Computed values

compound	space group	functional	remark	result
GeO6SiSn	P312	MACE-MPA-0+D3(BJ) (machine-learned potential)	-	mean atomic volume 9.8 Å³/atom
AlB2GaSb4	Pmm2	PBEsol	-	formation enthalpy 0.29 eV/atom
SSn2Te	R-3m	PET-OMAD-S (machine-learned potential)	-	mean atomic volume 27.0 Å³/atom
Ba4SiP	P4/mmm	MACE-MPA-0 (machine-learned potential)	without LO-TO splitting	ω_max(Γ) 172 cm^-1